DFT results

| formula | symmetry | case | functional | result |
|---|---|---|---|---|
| LaIn2 | Imma | (101) surface, 2 In termination above La | r2SCAN | surface relaxation Δz of the outer In atoms (relative to the slab center, outward positive) 0.00 angstrom |
| CuInGa4Se8 | P-42m | (001) surface, ending in half a plane of Cu over 2 Se | r²SCAN+rVV10 | surface formation energy 0.4 J m⁻² |
| Sc2Te3 | Fddd | magnesium substitutional on scandium, site 16g at 0.12 0.12 0.37 | r²SCAN+rVV10 with HSE06 band edges | E(0/−1) - E_VBM 0.01 eV; E_CBM - E(0/−1) 0.59 eV |
| ZrRh0.25Co0.75P | Pnma | random substitutional alloy | r2SCAN | ΔEf -1.2 eV atom⁻¹ |